Computed values

Compound; Space group; Case; Method; Isotropic ¹³C hyperfine coupling constant [MHz]; Dipolar part of the ¹³C hyperfine interaction, (A∥ − A_iso)/2 [MHz]; Site spin magnetisation (Voronoi-cell integration) [electrons]
4H-silicon carbide; -; chlorine-phosphorus pair (Cl_{C}–P_{Si}), 4H polytype, charge +1, spin 1/2, on the hexagonal site of C and the hexagonal site of Si, about Cs symmetry, nucleus: C with 4 Si at 1.88 to 1.90 Å, 4.4 Å from the atom with the most spin; DD-PBE0 on HSE06 geometries; 23.0; 1.41; 0.015
carbon (C); Fd-3m, cubic; boron-oxygen pair (B_{C}–O_{C}), charge -2, spin 1/2, about C1 symmetry, nucleus: C with 3 C at 1.45 to 1.47 Å, 2.95 Å from the atom with the most spin; DD-PBE0 on HSE06 geometries; 53.6; 16.7; 0.137